an extra Co atom in borophosphosilicate glass with three B and two P to 14 Si (charge -1, mean over cells' lowest sites) was studied in r2SCAN meta-GGA (remark: the glass is a bond-switching model), where its Bader charge of Co equals 0.95 e and its net spin moment equals 2 μB.
A Co atom (in C5H5Co; bonded to 5 C, and to 4 Al of the surface) of the adsorbed product of the step CoCp2 → Co(C5H5)* + C5H5* on clean (111) surface of aluminum (coverage 0.91 per nm²) was studied in r²SCAN on r²SCAN+rVV10 geometries (remark: the product may have lower forms), where its Bader charge of Co (ground state) equals -1.57 e, its Bader charge of Co (with the core hole, counting its charge) equals -1.19 e and its adsorbate's gain of Bader electrons with the core hole (which overstates the charge transfer) equals 0.60.
Within r²SCAN on r²SCAN+rVV10 geometries, a Co atom (in C12H10Co2O6; bonded to 4 C and Co, and to O of the surface) of reacted dicobalt hexacarbonyl tert-butylacetylene (rearranged) on bare, unpassivated ($\bar{1}$11) surface of the monoclinic polymorph of ZrO$_{2}$ (coverage 0.75 per nm²) (remark: other products may be lower) is found to have a Bader charge of Co (ground state) of 0.76 e, a Bader charge of Co (with the core hole, counting its charge) of 0.57 e and an adsorbate's gain of Bader electrons with the core hole (which overstates the charge transfer) of 0.22.
Within r²SCAN on r²SCAN+rVV10 geometries, a surface Co atom (bonded to 7 Si, and to I of the adsorbate; 0.5 Å below the adsorbate-free surface's top heavy atom; one of 2 alike) beside intact adsorbed TiI4 on clean Si-Co-Si trilayer-terminated CoSi$_{2}$(111) (coverage 0.91 per nm²) (remark: partly dissociated, with a bond stretched by over 18%; at best metastable, as a reacted form is lower) is found to have a Bader charge of Co (ground state) of -0.88 e and a Bader charge of Co (with the core hole, counting its charge) of -0.61 e.